compound & space group & theory & result \\
\hline
tetragonal Hf$_{2}$MoAg & P4/mmm & r²SCAN & worst-axis resistivity scaling figure of merit ρ$_{0}$ × λ 11.3 ×10⁻¹⁶ Ω m² \\
triclinic C$_{10}$H$_{20}$N$_{6}$NiO$_{8}$S$_{2}$ & P$\bar{1}$ & r²SCAN+rVV10 & mean atoms-in-molecules (AIM) charge on Ni 0.72 e; mean atoms-in-molecules (AIM) charge on C 0.88 e; mean atoms-in-molecules (AIM) charge on O -1.27 e; mean atoms-in-molecules (AIM) charge on N -1.02 e; mean atoms-in-molecules (AIM) charge on H 0.34 e; mean atoms-in-molecules (AIM) charge on S -0.07 e \\
SrCd2Ga2 & I4/mmm & r²SCAN & ΔH$_{f}$ -0.41 eV atom⁻¹ \\
CoPtSbO6 & P42nm & r²SCAN+U & mean Bader basin volume V$_{Bader}$ of Co 7.6 Å³; mean Bader basin volume V$_{Bader}$ of Pt 12.3 Å³; mean Bader basin volume V$_{Bader}$ of Sb 9.2 Å³; mean Bader basin volume V$_{Bader}$ of O 11.4 Å³ \\